DFT results

compound & case & method & remark & result \\
\hline
normal As-As bond close to the interface between Al$_{2}$O$_{3}$ and the As-terminated In$_{0.5}$Ga$_{0.5}$As(001) surface & 1.2 Å into the In0.5Ga0.5As from interface 1, the upper As-terminated (001) face of In0.5Ga0.5As against Al2O3, total charge 0, reaction: among the atoms of As-As + HF, a step that breaks As-As, Al-O and F-H and forms As-As, As-H, Al-F and Al-F & RPBE + transition-state theory with a kT/h prefactor & one path at one site in one model; a more direct path may be much lower; an end point may not be fully relaxed; not checked against measurements & log10 of the zero-point-corrected reverse rate per second (at 125 °C) -6.4; log10 of the zero-point-corrected reverse rate per second (at 400 °C) 1.7 \\
neutral Ne atom interacting with a neutral Ni atom in vacuum & lowest electronic state found, unrestricted calculation & scalar-relativistic r2SCAN & - & expectation value of S² (0.15 Å apart) 0.00; expectation value of S² (0.2 Å apart) 0.00; expectation value of S² (0.25 Å apart) 0.00; expectation value of S² (0.3 Å apart) 2.01; expectation value of S² (0.35 Å apart) 0.00; expectation value of S² (0.4 Å apart) 0.00 \\
pseudomorphic Nb/Ti(0001) & - & PBEsol & the same calculation in r2SCAN+rVV10 missed its lab check on wetting; the program warned about an electronic state; the slab's magnetism may be an artefact & binding energy per atom of the first monolayer against free atoms (positive if bound) 7.47 eV \\
hydroxylated α-Al2O3(0001), with 15.3 bridging OH per nm² & band of the antisymmetric Hf-O stretch of O bonded to two Al and Hf (mixed with the skeletal bend at Al bonded to six O; one mode per cell) at the reacting site after the step O-H* + O-HfCl3* → (O)2HfCl2* + HCl (earlier: HfCl4 binds at O-H and loses Cl as HCl), 1.4 nm² cell & r2SCAN+rVV10 & the product may have lower forms & mean length of the stretching bonds 1.921 Å; Cartesian force constant between the bond's two atoms (along the bond) 21.7 eV/Å² \\
SiHF$_{3}$(ads) → SiHF$_{2}$(ads) + F(ads) on Si-terminated CoSi$_{2}$(111) & - & harmonic transition-state theory on r2SCAN+rVV10//rev-vdW-DF2 & the same calculation in rev-vdW-DF2 missed its lab check on barriers & log10 of the forward rate constant in s⁻¹ (200 °C) 1.8; log10 of the forward rate constant in s⁻¹ (300 °C) 3.5; log10 of the forward rate constant in s⁻¹ (400 °C) 4.7; log10 of the backward rate constant in s⁻¹ (300 °C, per site at unit coverages) 0.5; log10 of the reaction probability per collision from the gas (300 °C) -9.9 \\
gaseous dichlorodioxochromium (CrO2Cl2) & Cl atom (bonded to Cr; one of 2 alike), in the isolated-molecule limit & HSE06 ΔSCF on r2SCAN+rVV10 geometries & - & core-level Cl 2p3/2 binding energy (from the vacuum level, calibrated to one measured line) 206.50 eV; core-level Cl 2p3/2 binding-energy shift (relative to Cl bonded to H in gaseous HCl) -0.89 eV \\
polar orthorhombic (Pca21) Hf0.5Zr0.5O2 with Lu on 6.25% of the cation sites and compensating vacancies on 1.56% of the O sites & stress-free, one quasi-random Hf15Zr15Lu2O63 cell, uniform polarization reversal with the polar and spacer layers swapping roles & r2SCAN+rVV10 & not checked against measurements & switching barrier 50.1 meV per formula unit; energy of the reversed state relative to the start, with the dopants left in place 14.2 meV per formula unit; spontaneous polarization (half the charge switched along c) 49.2 μC/cm² \\
the reaction CH3CH2OH* → CH3CHOH* + H* on Mo(110) precovered with 5.3 Br per nm² & 1.12 nm² cell & optB88-vdW//rev-vdW-DF2 & the same calculation in rev-vdW-DF2 missed its lab check on clean surfaces' barriers; the barrier may be too high, as the path starts above the reactants' lowest state; the layer rearranges into a higher form than its reference, and a lower one may exist & energy of the transition state less that on the clean surface, both relative to the gas 0.36 eV \\
gas-phase DI channel e⁻ + GaOI → 2e⁻ + GaI⁺ + O & - & B2GP-PLYP-D3(BJ)//ωB97X-D3(BJ) & not checked against measurements & thermochemical threshold energy at 0 K 12.33 eV \\
moly disilicide & (2 1 $\bar{1}$) free surface, C11b structure, unreconstructed, vicinal to (110), third lowest-energy edge termination in PBEsol at midway chemical potentials, whose least coordinated atom is Mo with 5 neighbours, with 1 fewer Si atom per period than the crystal and its terraces would have & r2SCAN+rVV10 on rescaled PBEsol geometries & not checked against measurements & work function 3.72 eV \\
Cl on O's site in amorphous In-Ga-Zn oxide (In:Ga:Zn = 2:1:1) & at an O site originally bonded to Zn at 1.99 Å, Zn at 2.02 Å, In at 2.15 Å, In at 2.17 Å, Fermi level at the conduction band minimum, against ½Cl2 and ½O2 & HISS & a learned potential made the glass; not checked against measurements; one site in one model; includes a lasting rearrangement of the glass & formation energy (charge -1) 2.51 eV \\
H at an interstitial site in a-In$_{2}$O$_{3}$ & In–H–In bridge in charge state -1, bonds of 1.84 and 1.99 Å, min. H···O separation 2.50 Å & r2SCAN & a learned potential made the glass; this method's wavenumbers just missed their lab check & highest harmonic wavenumber of H 1468 cm-1; Bader charge of H -0.44 e \\